DFT results

Ru(acac) adsorbed on Ru/Si-terminated CsCl-type RuSi(110), acac: acetylacetonate by rev-vdW-DF2 (remark: this method missed its lab check) => formation energy taking Ru(s), CH4(g), H2O(g) and H2(g) as the reference states 5.67 eV
SiO2(101) (α-cristobalite, 4.9 NH2/nm²), reaction N-H* + AlMe2(OiPr) → N-AlMe(OiPr)* + CH4 (first ligand exchange), cell cross-section 1.63 nm² parallel to the surface by r2SCAN+rVV10 (remark: the surface is metastable, as it has a lower form) => length of the newly formed Al-N bond in the product 1.82 angstrom
aqueous Ge-Si scission with OH⁻ as the etching species (GeH2(SiH3)-SiH3 cluster for SiGe), 3 additional explicit water molecules, 1 M etchant, direct pathway without adduct formation by ωB97M-V/C-PCM//B3LYP-D4 (remark: this method missed its lab check) => Gibbs free energy of the reactant complex relative to the separated reactants at 25 °C 43.5 kJ/mol, relative Gibbs energy ΔG of the intermediate (bond cleaved, incoming group bound to the central atom, 25 °C, separated reactants as zero) 101.5 kJ/mol, G_rel of the 2nd TS (H transfer, 25 °C, reference: reactants at infinite separation) 114.1 kJ/mol, ΔGPC relative to isolated reactants (T = 25 °C) 30.2 kJ/mol
amorphous oxide with a metal composition of In:Ga:Zn = 3:1:2, O atom (bonded to 2 In, 1 Ga and 1 Zn; 3.18 Å from the defect) at an O vacancy holding one H (charge -1; as H on metal; the missing O was bonded to 4 In; nearest metals In at 1.9 Å, In at 2.0 Å, In at 2.3 Å, In at 2.3 Å and Ga at 3.5 Å) by DFT (r2SCAN) (remark: such values missed their lab check; a learned potential made the glass; metals trap two of the electrons, and in HSE06 such forms are almost never as stable as charge +1) => ¹⁷O quadrupole coupling constant (C_Q) -2.72 MHz, asymmetry parameter η of the electric field gradient tensor 0.81
initially clean MgO(100) with 2.8 nm⁻² of O replaced, each by 2 Cl, simulation cell with a 1.41 nm² cross-section parallel to the surface by r2SCAN+rVV10 (remark: a rebuilt layer, which a real surface needn't reach) => N_broken (back bonds, per cell) 2
clean Ta(110), ordered monolayer of the thiol C6H6S (R-SH → RS* + ½ H2, R = phenyl), grafting density 5.21 molecules/nm², 2 per simulation cell by rev-vdW-DF2 => mean number of surface anchoring bonds 3.5 per molecule, mean d(S_mol–Ta_surf) 2.53 angstrom
rock salt GaN with Ge on 12.5% of the cation sites and compensating vacancies on 4.17% of the cation sites, stress-free, one quasi-random Ga40Ge6N48 cell by DFT-PBEsol (remark: not checked against measurements) => a-axis lattice constant 4.225 angstrom
the reaction MoBr* + H* → Mo* + HBr* on Mo(321) by harmonic transition-state theory on r2SCAN+rVV10//rev-vdW-DF2 (remark: the same calculation in rev-vdW-DF2 missed its lab check on barriers; no saddle, and the path may rise further) => log₁₀(k1/s⁻¹), forward step, per site with θ = 1 for each adsorbed reactant, T = 200 °C -18.2, log₁₀(k1/s⁻¹), forward step, per site with θ = 1 for each adsorbed reactant, T = 300 °C -12.5, log₁₀(k1/s⁻¹), forward step, per site with θ = 1 for each adsorbed reactant, T = 400 °C -8.5
clean (110) surface of InP, reaction Be (adatom) + In (top layer) → Be (top layer) + In (adatom) (incorporation of an adatom), calculated in a cell of 1.47 square nanometers by RPBE//r2SCAN+rVV10 (remark: not checked against measurements) => incorporation energy (negative if favourable) -1.85 eV
pristine AlN (10-10) facet, surface Al atom (bonded to 3 N, and to S of the adsorbate; 0.1 Å above the adsorbate-free surface's top heavy atom) beside reacted H2S (split into SH (on Al) and H (on N)), coverage = 1.08/nm2 by r2SCAN on r2SCAN+rVV10 geometries (remark: other products may be lower) => ground-state q_Bader(Al) 2.38 e, q_Bader(Al) with the core hole (hole charge included) 2.56 e
substitutional F at the O site in an amorphous HfO2 stack between TiN(001) electrodes, 2.0 angstrom from the electrode's outer atomic plane at interface no. 1, bonding partners 2 Hf and 1 Ti, 8.6×10¹³ per square centimetre by DFT (r2SCAN) (remark: one site in one model; not checked against measurements) => defect formation energy, EF set by the metal electrode, μ from the total energies of the F2 and O2 molecules 0.55 eV
gas-phase dissociative ionization e⁻ + ZnMe(SiMe3) → Zn(SiMe3) + CH3⁺ + 2 e⁻ by ωB97M-V//ωB97X-D3(BJ) (remark: not checked against measurements) => reaction threshold energy from thermochemistry at 0 K 12.75 eV
cubic elemental silicon (Si) (No. 227), silver interstitial at a coherent twin boundary (CTB) lying on (111), charge state +1 by r2SCAN (VASP) (remark: not checked against measurements) => segregation energy for the most stable site in the planar fault, with negative values meaning binding -0.217 eV
bare W(110), reaction Ru(tmm)(CO)3 → C7H5O3Ru* + H* (by C-H scission; Ru(tmm)(CO)3 = tricarbonyl(trimethylenemethane)ruthenium) at a full inhibitor layer of trimethoxy(propyl)silane (bound by Si(nPr)(OMe)3 → SiC5H13O2* + CH2O* + ½ H2; 2.0 per nm²), less one molecule per cell,, 1.48 nm² cell by r2SCAN+rVV10 (remark: not checked against measurements; the reference layer relaxed to a lower form) => ETS relative to the separated reactants -4.40 eV, surface reaction barrier starting from the adsorbed state 0.15 eV, inhibitor-induced shift in transition-state energy (inhibited minus uninhibited surface, each at its best site) 1.37 eV, ΔE_rxn (separated reactants → adsorbed products) -5.30 eV
aluminum–gallium co-doped tetragonal ZrO2 (P42/nmc), on 6.25% and 6.25% of cation sites respectively, with 3.12% of O sites vacant as compensation, zero stress, one Zr28Al2Ga2O62 special quasirandom structure (SQS) by r2SCAN+rVV10 (remark: the tetragonal cell is distorted, and is tetragonal only on average) => ECN of Al 4.8, mean interatomic distance from Al to its bonded neighbors 1.860 angstrom, ECN of Zr 6.6, mean interatomic distance from Zr to its bonded neighbors 2.144 angstrom, ECN of Ga 4.5, mean interatomic distance from Ga to its bonded neighbors 1.907 angstrom
amorphous oxide of In and Zn in the atomic ratio 1:1, In atom (neighbours O at 2.03, 2.12, 2.12, 2.35, 2.38 and 2.54 Å; nearest metal Zn at 3.15 Å; 4.85 Å from the defect) at an O vacancy (charge +1; the missing O was bonded to 4 In; nearest metals In at 1.9 Å, In at 2.2 Å, In at 2.7 Å, In at 2.7 Å and Zn at 3.1 Å) by DFT (r2SCAN) (remark: not checked against measurements; a learned potential made the glass; it may ionize in a larger cell; this method's Ga and In couplings were 30 to 70% too small in two measured radicals; the isotropic part lacks core polarization; this form is never the stable one in HSE06) => isotropic hyperfine constant A_iso of ¹¹⁵In 74.2 MHz, principal value of A(¹¹⁵In) with the smallest magnitude 73.3 MHz, intermediate-magnitude principal value of the ¹¹⁵In hyperfine tensor 73.3 MHz, ¹¹⁵In hyperfine coupling tensor principal component (largest in magnitude) 76.0 MHz
thermal MoSi2 ALD on the Si termination of hexagonal MoSi2(10-11) with MoF6 in the first half-cycle and SiH4 in the second, doses: 10 Pa for 2 s then 100 Pa for 10 s, with 5 s purges by a mean-field microkinetic model on optB88-vdW//rev-vdW-DF2 (worse than guessing on published processes) (remark: this model missed its lab check; some by-products' volatility is assumed; saturation is unsure, as dense layers rebuild the surface; a dose's limit may be the assumed depth at some temperatures; near this end, the outcome rests on a by-product's vapour pressure, which is very unsure) => low-temperature edge of the ALD window for temperatures scanned from 50 to 400 °C 175 °C
reaction TiF4(CO)(g) → TiF3(CO)(g) + F(g) by ωB97M-V//ωB97X-D3(BJ) (remark: not checked against measurements) => bond dissociation energy (BDE) at 0 K 5.41 eV
amorphous oxide with a metal composition of In:Ga:Zn = 4:2:3, interstitial H (charge 0; as H on metal; nearest metals Zn at 1.8 Å, Ga at 2.6 Å, Zn at 2.8 Å, In at 2.8 Å and In at 3.1 Å) by DFT (r2SCAN) (remark: not checked against measurements; a learned potential made the glass; the structure isn't a minimum in HSE06; this form is never the stable one in HSE06) => RMS field spread σB of the whole In, Ga and H EPR hyperfine pattern about its center of gravity 20.0 mT, standard deviation of the full EPR spectrum due to In, Ga and H hyperfine splittings excluding the largest-contributing nucleus 9.3 mT, normalized participation ratio of the spin density (~170-atom cell) 0.031
one Na atom on substrate-free graphene with a V6 hole (one C6 ring removed) and one F attached to each of its 6 rim atoms, relaxed adsorbed position, 72 atoms per periodic cell of the sheet by r2SCAN+rVV10 => work function on the side with the atom 3.24 eV
Si dangling bond (backed by two Si and one O) near the interface of SiO2 on Si(001) under 1.5% biaxial tension, distance from interface 2 into the Si: 0.8 Å by HISS (remark: one site in one model; the same calculation in HSE06 failed its lab check) => effective electron correlation energy, U_eff, of the defect in charge state 0 1.07 eV
gaseous HfOCl, name: chlorooxohafnium by ωB97X-D3(BJ) => Hirshfeld charge on Hf 0.71 e, Hirshfeld charge on O -0.48 e, Hirshfeld charge on Cl -0.23 e, Hirshfeld spin on Hf 0.97, Hirshfeld spin on O 0.00, Hirshfeld spin on Cl 0.03
Ge-doped polar orthorhombic ZrO2 (Pca2₁) with Ge on 6.25% of cation sites, uniform switching through the tetragonal structure, (001) film, ε_biax = +1%, one quasirandom Zr30Ge2O64 cell by DFT (r2SCAN) (remark: not checked against measurements; the tetragonal structure is distorted) => energy offset of the reversed-polarization state from the starting state, without dopant migration 9.4 meV per formula unit, Psp (half the switching charge along c) 36.0 μC/cm2
fifth transition state in the aqueous cleavage of the Si-N bond of Si(NH2)2F-NHSiH3 (a cluster model of silicon nitride) by HF2⁻, 2 further explicit waters, etchant at 1 mol/L, associative path; at this point: H transfer by ωB97M-V/SMD//B3LYP-D4 => Si–N(leaving group) Wiberg bond index 0.39, q_IAO(central Si) 1.86 e, IAO atomic charge on the departing N atom -0.93 e